{"compound": "isolated Ti adatom on strained Cu(110) (in-plane εxx = εyy = −1.5%)", "method": "r²SCAN+rVV10", "distance to the nearest Cu atom (at its lowest site) [Å]": 2.51, "height above the clean surface's outermost atom (at its lowest site) [Å]": 1.30, "Bader charge (at its lowest site) [e]": 1.05, "magnitude of its Hirshfeld spin moment (at its lowest site) [μB]": 1.62}